Calculated properties

RbNaH2 (space group Amm2, #38) was studied in r2SCAN+D4, where its highest Γ-point phonon frequency of the simulation cell equals 915.6 cm-1.
Mn2As5P3 (space group P1, #1) was studied in DFT-r2SCAN, where its highest Γ-point phonon frequency of the simulation cell equals 416.3 cm-1 and its mixing enthalpy with respect to P-1 MnP4 and P-1 MnAs4 equals 48.22 meV atom⁻¹.
Within DFT-r2SCAN, MgGeAs2O8 (space group C2/m, #12) is found to have a highest Γ-point phonon frequency of the simulation cell of 964.7 cm-1.
Cu2HgSnSSe3 (space group Cm, #8) was studied in DFT-r2SCAN, where its highest Γ-point phonon frequency of the simulation cell equals 307.3 cm-1.